First-principles data

compound; space group; functional; cell volume per atom [Å3/atom]
cubic ZnRuMnV; F-43m; DFT (r2SCAN); 13
monoclinic AgPuO5P; C2/c; DFT (r2SCAN); 15
VMo4; C2/m; DFT (r2SCAN); 15
Ag4AuAl; Cmmm; DFT (r2SCAN); 17
rhombohedral Ir3SrSi7; R-3c; DFT (r2SCAN); 16
orthorhombic PdNi3Si4; Pmm2; DFT (r2SCAN); 12
cubic SnPdRhHf; F-43m; DFT (r2SCAN); 17
tetragonal AlFeHf4; P4/mcc; DFT (r2SCAN); 19